Zn3Nb3C [#227] by r2SCAN (remark: metallic, and in good metals electrons carry most of the heat) → bulk modulus divided by modulus of rigidity 1.51, compressional wave velocity 6.39 km s⁻¹, transverse elastic wave velocity vt 3.79 km s⁻¹, mean acoustic wave velocity 4.20 km s⁻¹, Debye temp. 514 K, minimum phonon thermal conductivity 1.3 W/(m K)
SrNaSb [#189] by r2SCAN+rVV10 → bulk modulus divided by modulus of rigidity 1.32, compressional wave velocity 4.01 km s⁻¹, transverse elastic wave velocity vt 2.46 km s⁻¹, mean acoustic wave velocity 2.71 km s⁻¹, Debye temp. 256 K, minimum phonon thermal conductivity 0.50 W/(m K)
ZnCa2AsP [#11] by r2SCAN → bulk modulus divided by modulus of rigidity 1.99, compressional wave velocity 5.09 km s⁻¹, transverse elastic wave velocity vt 2.79 km s⁻¹, mean acoustic wave velocity 3.11 km s⁻¹, Debye temp. 326 K, minimum phonon thermal conductivity 0.73 W/(m K)
Al6NiY [#123] by r2SCAN (remark: metallic, and in good metals electrons carry most of the heat) → bulk modulus divided by modulus of rigidity 1.52, compressional wave velocity 7.04 km s⁻¹, transverse elastic wave velocity vt 4.17 km s⁻¹, mean acoustic wave velocity 4.62 km s⁻¹, Debye temp. 527 K, minimum phonon thermal conductivity 1.3 W/(m K)
Y2GeAs [#63] by r2SCAN (remark: metallic, and in good metals electrons carry most of the heat) → bulk modulus divided by modulus of rigidity 1.57, compressional wave velocity 5.15 km s⁻¹, transverse elastic wave velocity vt 3.03 km s⁻¹, mean acoustic wave velocity 3.35 km s⁻¹, Debye temp. 347 K, minimum phonon thermal conductivity 0.75 W/(m K)
Al2Cu9Ge [#123] by r2SCAN (remark: metallic, and in good metals electrons carry most of the heat) → bulk modulus divided by modulus of rigidity 2.62, compressional wave velocity 5.34 km s⁻¹, transverse elastic wave velocity vt 2.69 km s⁻¹, mean acoustic wave velocity 3.01 km s⁻¹, Debye temp. 390 K, minimum phonon thermal conductivity 1.1 W/(m K)
MnHfTiO6 [P42nm] by r2SCAN+U → bulk modulus divided by modulus of rigidity 1.99, compressional wave velocity 7.70 km s⁻¹, transverse elastic wave velocity vt 4.22 km s⁻¹, mean acoustic wave velocity 4.71 km s⁻¹, Debye temp. 635 K, minimum phonon thermal conductivity 1.8 W/(m K)
Sn2GaMg [#123] by r2SCAN (remark: metallic, and in good metals electrons carry most of the heat) → bulk modulus divided by modulus of rigidity 6.18, compressional wave velocity 3.22 km s⁻¹, transverse elastic wave velocity vt 1.18 km s⁻¹, mean acoustic wave velocity 1.34 km s⁻¹, Debye temp. 140 K, minimum phonon thermal conductivity 0.38 W/(m K)
ScFeBa2O5 [#11] by r2SCAN+U → bulk modulus divided by modulus of rigidity 2.30, compressional wave velocity 5.38 km s⁻¹, transverse elastic wave velocity vt 2.82 km s⁻¹, mean acoustic wave velocity 3.16 km s⁻¹, Debye temp. 377 K, minimum phonon thermal conductivity 0.99 W/(m K)
TaV2B4 [Immm] by r2SCAN (remark: metallic, and in good metals electrons carry most of the heat) → bulk modulus divided by modulus of rigidity 1.26, compressional wave velocity 8.49 km s⁻¹, transverse elastic wave velocity vt 5.27 km s⁻¹, mean acoustic wave velocity 5.81 km s⁻¹, Debye temp. 829 K, minimum phonon thermal conductivity 2.4 W/(m K)
Ti3Ta [Imm2] by r2SCAN (remark: metallic, and in good metals electrons carry most of the heat) → bulk modulus divided by modulus of rigidity 3.24, compressional wave velocity 4.84 km s⁻¹, transverse elastic wave velocity vt 2.26 km s⁻¹, mean acoustic wave velocity 2.55 km s⁻¹, Debye temp. 292 K, minimum phonon thermal conductivity 0.77 W/(m K)
CaTiP2O8 [#12] by r2SCAN → bulk modulus divided by modulus of rigidity 1.43, compressional wave velocity 7.04 km s⁻¹, transverse elastic wave velocity vt 4.23 km s⁻¹, mean acoustic wave velocity 4.68 km s⁻¹, Debye temp. 605 K, minimum phonon thermal conductivity 1.6 W/(m K)
InZr2Sc3 [#26] by r2SCAN (remark: metallic, and in good metals electrons carry most of the heat) → bulk modulus divided by modulus of rigidity 1.90, compressional wave velocity 4.98 km s⁻¹, transverse elastic wave velocity vt 2.77 km s⁻¹, mean acoustic wave velocity 3.08 km s⁻¹, Debye temp. 321 K, minimum phonon thermal conductivity 0.71 W/(m K)
Rh2YP [#63] by r2SCAN (remark: metallic, and in good metals electrons carry most of the heat) → bulk modulus divided by modulus of rigidity 2.45, compressional wave velocity 5.68 km s⁻¹, transverse elastic wave velocity vt 2.92 km s⁻¹, mean acoustic wave velocity 3.27 km s⁻¹, Debye temp. 379 K, minimum phonon thermal conductivity 0.97 W/(m K)
CaLa3Y3Se8 [R-3m] by r2SCAN+rVV10 (remark: metallic, and in good metals electrons carry most of the heat) → bulk modulus divided by modulus of rigidity 1.80, compressional wave velocity 4.67 km s⁻¹, transverse elastic wave velocity vt 2.64 km s⁻¹, mean acoustic wave velocity 2.93 km s⁻¹, Debye temp. 290 K, minimum phonon thermal conductivity 0.61 W/(m K)
C24H34N2O2Si2 [#2] by r2SCAN+rVV10 → bulk modulus divided by modulus of rigidity 2.38, compressional wave velocity 3.72 km s⁻¹, transverse elastic wave velocity vt 1.93 km s⁻¹, mean acoustic wave velocity 2.16 km s⁻¹, Debye temp. 310 K, minimum phonon thermal conductivity 0.98 W/(m K)